formula & symmetry & case & method & remark & substitution energy [eV] \\
\hline
Ca₂AuCu₃Ge₄ & P4̄m2 & platinum substituting for gold (Pt_Au), 1 in every 4 substituted & PET-OMat-S (machine-learned potential) & - & -0.84 \\
Sb₂STe₂ & R3̄m & germanium substituting for antimony (Ge_Sb), 1 in every 14 substituted & rVV10 & - & 0.40 \\
Ba₂Bi₂O₂Se₃ & C2/m & tin substituting for bismuth (Sn_Bi), 1 in every 6 substituted & PBEsol & doubtful & 0.28 \\
CsYZnTe₃ & Cmcm & hafnium substituting for yttrium (Hf_Y), 1 in every 6 substituted & r2SCAN+D3(BJ) & doubtful: it includes the strain energy of another functional's geometry & 2.88 \\
BaSbSe₂F & P2₁/c & sodium substituting for barium (Na_Ba), 1 in every 8 substituted & rev-vdW-DF2 & doubtful: it includes the strain energy of another functional's geometry & 4.04 \\
stannite Cu₂HgGeS₄ & - & platinum substituting for mercury (Pt_Hg), 1 in every 4 substituted & PBEsol & - & 0.77 \\
Sr2PbO4-type Cd₂SnO₄ & - & chlorine substituting for oxygen (Cl_O) (5-fold site), 1 in every 16 substituted & PBEsol & - & 2.16 \\
La₃Pt₉AlB₂ & P3̄m1 & lutetium substituting for lanthanum (Lu_La) (6-fold site), 1 in every 6 substituted & BEEF-vdW & doubtful: it includes the strain energy of another functional's geometry & 0.45 \\
FrYO₂ & P6₃/mmc & fluorine substituting for oxygen (F_O), 1 in every 16 substituted & r2SCAN & - & 0.30 \\
FeNiAs & P6̄2m & copper substituting for nickel (Cu_Ni), 1 in every 9 substituted & r2SCAN & not the ground state; doubtful: it relaxed to a cell whose proportions differ from the given one's by over 8% & 0.66 \\
Y₂Sc₂CSb₂ & I4/mmm & germanium substituting for antimony (Ge_Sb), 1 in every 10 substituted & HSE06 & - & 0.31 \\
TaPd & P4/nmm & scandium substituting for tantalum (Sc_Ta), 1 in every 16 substituted & PBEsol & - & -0.78 \\
Zr3FeN & Cmcm & Al substituting for Fe, 1 in 6 & PBEsol & - & -0.22 \\
Sc₄Pd₂AuIn & R3̄m & cobalt substituting for palladium (Co_Pd), 1 in every 8 substituted & HSE06 & - & 0.90 \\
Cr₃PdN & R3̄m & tin substituting for palladium (Sn_Pd), 1 in every 7 substituted & HSE06 & not the ground state; doubtful & 0.12 \\
Ti₃Ta₂C₄ & C2/m & niobium substituting for tantalum (Nb_Ta), 1 in every 6 substituted & HSE06 & doubtful: it includes the strain energy of another functional's geometry & 0.10 \\